Calculated properties

With rev-vdW-DF2, we obtain for Cl* + H₂O* → OH* + HCl* on Al-terminated Al₃Ta(110) (remark: this method missed its lab check; a lower minimum lies just before the saddle) a barrier height from the separately adsorbed reactants of 0.46 eV.